DFT results

At the HSE level, Mg₃Zr₄ in P6₃/m, no. 176 shows a N(E) within ~0.4 eV of EF of 0.635 states/eV per atom.
At the BEEF-vdW level, a neutral cobalt monovacancy (VCo) in Mg₂CoZn₃ in R3̄m, no. 166 (supercell size: 24 atoms) shows a N(E) within ~0.4 eV of EF of 0.517 states/eV per atom, a spin polarisation near the Fermi level of -19.84 %, a net spin magnetisation per cell of 2.263 Bohr magnetons and a maximum spin magnetic moment on a single atom of 0.741 Bohr magnetons.
At the GGA-PBEsol level, In3GaTe4 in Cmmm shows a N(E) within ~0.4 eV of EF of 0.423 states/eV per atom.
According to GGA-PBEsol, an iron atom occupying an aluminum lattice site (FeAl) (14-fold site) in RhPtNiAl₃ in P4mm, no. 99 (doped with 16.7% iron) has a N(E) within ~0.4 eV of EF of 0.558 states/eV per atom, a spin polarisation near the Fermi level of -28.05 %, a net spin magnetisation per cell of 3.534 Bohr magnetons and a maximum spin magnetic moment on a single atom of 2.883 Bohr magnetons.
According to GGA-PBEsol, a lead atom occupying a silicon lattice site (PbSi) in Sr₅Ge₂Si in I4/mcm, no. 140 (sublattice concentration 1/4) (remark: doubtful: it relaxed to a cell whose proportions differ from the given one's by over 8%) has a N(E) within ~0.4 eV of EF of 0.506 states/eV per atom.
At the GGA-PBEsol level, Ni substituting for Au in NbAu2 in P6/mmm (1 in 18) shows a N(E) within ~0.4 eV of EF of 0.335 states/eV per atom.
At the r²SCAN level, a neutral Zn-on-Ga antisite in Zn3GaO4 in I-42m (32-atom cell) shows a N(E) within ~0.4 eV of EF of 0.085 states/eV per atom.
According to DFT-LDA, Bi substituting for Sb in Sc2AsSb in P63/mmc (1 in 8) (remark: doubtful) has a N(E) within ~0.4 eV of EF of 0.285 states/eV per atom.